Al(CH3CH(CH2)CH3)2(acac) adsorbed on the Al/Rh-terminated RhAl(110) surface, acac: acetylacetonate
functional: optB88-vdW//rev-vdW-DF2
remark: the same calculation in rev-vdW-DF2 missed its lab check on binding energies
harmonic free energy of adsorption at 10 Pa and 200 °C: -0.19 eV
harmonic free energy of adsorption at 10 Pa and 300 °C: 0.17 eV
harmonic free energy of adsorption at 10 Pa and 400 °C: 0.52 eV

MoO2Cl(ads) on the mixed Mo–Si termination of tetragonal MoSi2(110)
functional: rev-vdW-DF2
remark: this method missed its lab check on binding energies
harmonic free energy of adsorption at 10 Pa and 200 °C: -3.01 eV
harmonic free energy of adsorption at 10 Pa and 300 °C: -2.71 eV
harmonic free energy of adsorption at 10 Pa and 400 °C: -2.42 eV

EtCpH adsorbed on Ru(0001), EtCpH: 1-ethylcyclopentadiene
functional: optB88-vdW//rev-vdW-DF2
remark: the same calculation in rev-vdW-DF2 missed its lab check on binding energies
harmonic free energy of adsorption at 10 Pa and 200 °C: -0.93 eV
harmonic free energy of adsorption at 10 Pa and 300 °C: -0.64 eV
harmonic free energy of adsorption at 10 Pa and 400 °C: -0.34 eV

surface-bound HfBr3 on (210)-oriented HfSi (silicon termination, axial lengths b < c < a)
functional: rev-vdW-DF2
remark: this method missed its lab check on binding energies
harmonic free energy of adsorption at 10 Pa and 200 °C: -2.59 eV
harmonic free energy of adsorption at 10 Pa and 300 °C: -2.31 eV
harmonic free energy of adsorption at 10 Pa and 400 °C: -2.03 eV

Al(N(CH3)2)2(dmap) adsorbed on Al/Ni-terminated NiAl(110), dmap: 1-dimethylamino-2-propoxide
functional: rev-vdW-DF2
remark: this method missed its lab check on binding energies
harmonic free energy of adsorption at 10 Pa and 200 °C: -0.81 eV
harmonic free energy of adsorption at 10 Pa and 300 °C: -0.46 eV
harmonic free energy of adsorption at 10 Pa and 400 °C: -0.12 eV

atomic I adsorbed on N-terminated ε-TaN(10-11)
functional: optB88-vdW//rev-vdW-DF2
remark: the same calculation in rev-vdW-DF2 missed its lab check on binding energies
harmonic free energy of adsorption at 10 Pa and 200 °C: -2.83 eV
harmonic free energy of adsorption at 10 Pa and 300 °C: -2.62 eV
harmonic free energy of adsorption at 10 Pa and 400 °C: -2.42 eV

adsorbed NH3 on Cu(111)
functional: RPBE//rev-vdW-DF2
remark: the same calculation in rev-vdW-DF2 missed its lab check on binding energies
harmonic free energy of adsorption at 10 Pa and 200 °C: 0.87 eV
harmonic free energy of adsorption at 10 Pa and 300 °C: 1.08 eV
harmonic free energy of adsorption at 10 Pa and 400 °C: 1.28 eV

adsorbed Ni(CH2CHCH2)2 on Ni(111)
functional: rev-vdW-DF2
remark: this method missed its lab check on binding energies
harmonic free energy of adsorption at 10 Pa and 200 °C: -0.79 eV
harmonic free energy of adsorption at 10 Pa and 300 °C: -0.51 eV
harmonic free energy of adsorption at 10 Pa and 400 °C: -0.23 eV

adsorbed RhCl(PF3)2 on Rh(211)
functional: optB88-vdW//rev-vdW-DF2
remark: the same calculation in rev-vdW-DF2 missed its lab check on binding energies; a bond is so stretched that an adsorbate may be little more than its pieces; some starts fell apart, so it may be short-lived
harmonic free energy of adsorption at 10 Pa and 200 °C: -2.85 eV
harmonic free energy of adsorption at 10 Pa and 300 °C: -2.57 eV
harmonic free energy of adsorption at 10 Pa and 400 °C: -2.30 eV

CH3CH2CH2CH3/C49-TiSi2(021) (Si-terminated, a < c < b)
functional: rev-vdW-DF2
remark: this method missed its lab check on binding energies
harmonic free energy of adsorption at 10 Pa and 200 °C: 0.76 eV
harmonic free energy of adsorption at 10 Pa and 300 °C: 0.98 eV
harmonic free energy of adsorption at 10 Pa and 400 °C: 1.20 eV

Al(CH3)Cl2 adsorbed on W(110)
functional: rev-vdW-DF2
remark: this method missed its lab check on binding energies; some starts fell apart, so it may be short-lived
harmonic free energy of adsorption at 10 Pa and 200 °C: -1.08 eV
harmonic free energy of adsorption at 10 Pa and 300 °C: -0.82 eV
harmonic free energy of adsorption at 10 Pa and 400 °C: -0.56 eV

HCHO/PtSi(011), Si-terminated, axes b < a < c
functional: rev-vdW-DF2
remark: this method missed its lab check on binding energies
harmonic free energy of adsorption at 10 Pa and 200 °C: -0.68 eV
harmonic free energy of adsorption at 10 Pa and 300 °C: -0.42 eV
harmonic free energy of adsorption at 10 Pa and 400 °C: -0.16 eV